DFT results

Task: estimate the GFN1-xTB (tight binding) result for SnSi3Ge3C (Cm) (remark: doubtful: the cell and its end members may not have kept one structure).
Answer: enthalpy of mixing ΔH_mix from the Cm end members SnSi3Ge4 and SnSi3C4 86.41 meV/atom

Task: estimate the PBEsol result for ordered Sn0.5Si1.5GeC (#8) (remark: doubtful: the cell and its end members may not have kept one structure).
Answer: enthalpy of mixing ΔH_mix from the Cm end members SnSi3Ge4 and SnSi3C4 39.59 meV/atom